Compound & Symmetry & System & Method & Remark & Surface energy [J/m²] \\
\hline
Ba3BiO & Pm-3m & (100) surface & r2SCAN+rVV10 & - & 0.47 \\
HgCd2Te2Se & Cmc21, #36 & (1 0 0) facet & r2SCAN+rVV10 & - & 0.31 \\
KCdGe & P21/c, #14 & (1 0 -1) facet & DFT (r2SCAN) & - & 0.36 \\
ZrNb2Tc & Immm, #71 & (0 1 1) facet & DFT (r2SCAN) & - & 2.48 \\
chromium germanium carbide MAX phase & - & (10-10) facet & DFT (r2SCAN) & - & 1.60 \\
Hf4C2O & C2/m & (201) surface & DFT (r2SCAN) & - & 1.91 \\
NaBeAs & P63/mmc, #194 & (11-24) facet & r2SCAN+rVV10 & - & 0.88 \\
Mn3Ga2Si3O12 & Ia-3d & (110) surface & r2SCAN+U & - & 2.07 \\
Dy3CuSnSe7 & P63 & (10-11) surface & r2SCAN+rVV10 & may be polar & 0.79 \\
K2Nb3F9 & C2/m, #12 & (0 1 0) facet & DFT (r2SCAN) & - & 0.17 \\
Hf3Co2Si3 & Cmcm, #63 & (0 1 0) facet & DFT (r2SCAN) & - & 2.00 \\
zirconium digermanide (ZrGe2) & Cmcm, #63 & (1 3 1) facet & r2SCAN+rVV10 & - & 1.50 \\
LaPt5 & P6/mmm, #191 & (10-11) facet & DFT (r2SCAN) & - & 1.81 \\
CdZn4O5 & Cmc21, #36 & (5 3 0) facet & DFT (r2SCAN) & - & 1.10 \\
gamma-Cu5Zn8 & - & (1 1 0) facet & DFT-PBEsol & - & 1.41 \\
kesterite Cu2BeSnS4 & - & (2 1 3) facet & DFT (r2SCAN) & may be polar & 0.58 \\